We ran r2SCAN+rVV10 on monoclinic Cs2LaSe4U in P2/m, No. 10 and found that its formation energy from the elements is -1.9 eV atom⁻¹.
We ran r2SCAN meta-GGA on paracostibite CoSSb and found that its Sb quadrupolar coupling magnitude is 473 MHz, its highest nuclear quadrupole resonance frequency of antimony is 141 MHz, its zz component of the S electric-field-gradient tensor in its principal axis system is 4.83 ×10²¹ V/m², its S quadrupolar asymmetry parameter ηQ is 0.44, its S quadrupolar coupling magnitude is 8.10 MHz and its highest nuclear quadrupole resonance frequency of sulfur is 4.18 MHz.
When tetragonal P3Pd7ScSr2 in I-4m2, No. 119 is calculated with r2SCAN meta-GGA, the distance between the nearest palladium and phosphorus atoms is 2.36 Å, the Pd–Pd nearest-neighbor distance is 2.81 Å, the distance between the nearest scandium and palladium atoms is 2.81 Å and the distance between the nearest strontium and phosphorus atoms is 3.09 Å.
We ran r2SCAN meta-GGA on orthorhombic CuF7Os in Imma, No. 74 and found that its atomisation energy per atom including spin-orbit effects is 3.92 eV atom⁻¹.
When orthorhombic Ir2NiZn3 in Cmmm, No. 65 is calculated with r2SCAN meta-GGA, the absorptive part of the interband relative permittivity at 0.5 eV is 52, the absorptive part of the interband relative permittivity at 0.75 eV is 26, the absorptive part of the interband relative permittivity at 1 eV is 17, the absorptive part of the interband relative permittivity at 1.25 eV is 15, the absorptive part of the interband relative permittivity at 1.5 eV is 20 and the absorptive part of the interband relative permittivity at 2 eV is 18.
We ran r2SCAN+rVV10 on orthorhombic AgF4H in Cmcm, No. 63 and found that its energy separation ΔE to the next valence band is 0.00 eV.
When the 237Np Mössbauer spectrum of Rb4NpI7 in C2/m is calculated with r2SCAN meta-GGA, the isomer shift (IS) at the Np site relative to NpAl2 is 28 mm/s.
When hexagonal GaNiTi in P6_3/mmc, No. 194 is calculated with r2SCAN meta-GGA, the volume-normalized absorption cross section of a small nanosphere in water (400–700 nm) is 14 μm²/μm³ and the volume-normalized absorption cross section of a small nanosphere in water (700–1350 nm) is 4.4 μm²/μm³.
We ran r2SCAN+U on monoclinic MnO4Ta in P2/c, No. 13 and found that its n-type DOS effective mass is 1.7 m0, its effective conduction band density of states (300 K) is 5.4e+19 per cm³, its splitting between the lowest CB and the next like-spin CB is 0.20 eV, its mh* is 1.2 m0, its mdh* is 1.8 m0 and its valence-band effective DOS at 300 K is 5.8e+19 per cm³.
We ran r2SCAN meta-GGA on RhBiP in P21/c and found that its calculated energy gap including spin-orbit interaction is 0.00 eV.
We ran r2SCAN+rVV10 on monoclinic As5LaY4 in C2/m, No. 12 and found that its elastic constant C11 is 138 GPa, its elastic constant C12 is 58.9 GPa, its elastic constant C13 is 44.5 GPa, its elastic constant C22 is 149 GPa, its elastic constant C23 is 33.7 GPa and its elastic constant C33 is 163 GPa.
We ran HSE06 hybrid DFT on orthorhombic CaNiO8Os2 in Cmmm, No. 65 and found that its calculated electronic band gap is 0.7 eV.
We ran r2SCAN+rVV10 on trigonal AsCr2Te6 in P-31m, No. 162 and found that its formation energy from the elements is -0.2 eV atom⁻¹.
When tetragonal Pd7Zn in I4/mmm, No. 139 is calculated with r2SCAN meta-GGA, the V/N is 15 Å³ per atom.
When Zr2FeCo6 in C2/m is calculated with r2SCAN meta-GGA, the logarithmic volume derivative of the magnetic moment is 0.90 and the bulk modulus under hydrostatic loading is 162 GPa.
When hexagonal As4FrIO6 in P6/mmm, No. 191 is calculated with r2SCAN+rVV10 shifted to the HSE06 gap, the index of refraction at 589 nm for light polarized perpendicular to the c-axis is 2.15 and the n (E ∥ c, λ = 589 nm) is 1.99.
When monoclinic Mo6Nb2W in C2/m, No. 12 is calculated with r2SCAN meta-GGA, the reflectance at a wavelength of 450 nm is 60 %, the reflectance at a wavelength of 550 nm is 59 %, the reflectance at a wavelength of 633 nm is 61 % and the reflectance at a wavelength of 650 nm is 61 %.
When monoclinic Fe4O12SrY3 in Pm, No. 6 is calculated with r2SCAN+U, the G is 83.1 GPa, the Young's modulus E is 216 GPa, the Poisson coefficient is 0.30, the density is 5.62 g/cc, the bulk modulus under hydrostatic loading is 182 GPa and the universal anisotropy index A^U is 0.15.
We ran r2SCAN meta-GGA on hexagonal AgCuMg3RhY3 in P-6, No. 174 and found that its calculated electronic band gap is 0.0 eV.
We ran r2SCAN meta-GGA on orthorhombic Cr3RuZr2 in Cmcm, No. 63 and found that its ωp is 2.33 eV, its rms Fermi velocity ⟨v_F²⟩^(1/2) is 2.28 ×10⁵ m/s, its interconnect figure of merit ρλ is 21.9 ×10⁻¹⁶ Ω m², its minimum unscreened plasma frequency is 2.17 eV, its plasma frequency along the direction where it is highest is 2.52 eV and its resistivity × MFP along the best axis is 18.5 ×10⁻¹⁶ Ω m².
We ran r2SCAN+U on monoclinic Cl8K2PbPu in P2/m, No. 10 and found that its distance between the nearest plutonium and chlorine atoms is 2.59 Å, its distance between the nearest lead and chlorine atoms is 2.76 Å and its distance between the nearest potassium and chlorine atoms is 2.99 Å.
When tetragonal GaIr2Li4Si in P-4m2, No. 115 is calculated with r2SCAN meta-GGA, the ωp is 6.50 eV, the rms Fermi velocity ⟨v_F²⟩^(1/2) is 8.61 ×10⁵ m/s, the interconnect figure of merit ρλ is 10.3 ×10⁻¹⁶ Ω m², the minimum unscreened plasma frequency is 6.23 eV, the plasma frequency along the direction where it is highest is 6.63 eV and the resistivity × MFP along the best axis is 9.72 ×10⁻¹⁶ Ω m².
We ran r2SCAN meta-GGA on La4Rh2Sn in Cc and found that its average Bader volume per La atom is 25.1 Å3, its average Bader volume per Rh atom is 30.9 Å3 and its average Bader volume per Sn atom is 36.9 Å3.
We ran r2SCAN+rVV10 on monoclinic ordered SnTe0.5S1.5 in C2/m, No. 12 and found that its mdh* is 1.2 m0, its valence-band effective DOS at 300 K is 3.3e+19 per cm³ and its energy separation ΔE to the next valence band is 0.16 eV.
When monoclinic CoPt in C2/m, No. 12 is calculated with r2SCAN meta-GGA, the real part of the dielectric constant at a wavelength of 633 nm is -13 and the ε2 at 633 nm is 28.
When cubic C6Mn21Mo2 in Fm-3m, No. 225 is calculated with r2SCAN meta-GGA, the V/N is 11 Å³ per atom.
When triclinic Ac2MnNpO8 in P-1, No. 2 is calculated with r2SCAN meta-GGA, the n-type DOS effective mass is 21 m0, the effective conduction band density of states (300 K) is 2.4e+21 per cm³, the splitting between the lowest CB and the next like-spin CB is 0.02 eV, the mh* is 8.4 m0, the mdh* is 8.7 m0 and the valence-band effective DOS at 300 K is 6.5e+20 per cm³.
When monoclinic Na6NiO4 in Cc, No. 9 is calculated with r2SCAN+U, the V/N is 13 Å³ per atom.
We ran r2SCAN meta-GGA on rhombohedral Ag6Ba2SnZn in R-3m, No. 166 and found that its density of states at the Fermi level is 0.33 per eV per atom.
When Ti3Ru4Si in R-3m is calculated with r2SCAN meta-GGA, the worst-axis ρ0λ is 331 ×10⁻¹⁶ Ω m².
We ran r2SCAN meta-GGA on cubic CoIrMgTa in F-43m, No. 216 and found that its average Bader volume per Mg atom is 4.8 Å3, its average Bader volume per Ta atom is 14.0 Å3, its average Bader volume per Co atom is 15.0 Å3 and its average Bader volume per Ir atom is 25.2 Å3.
We ran r2SCAN meta-GGA on FeNi7 in Fm-3m and found that its average Bader charge of Fe is 0.49 e and its average Bader charge of Ni is -0.07 e.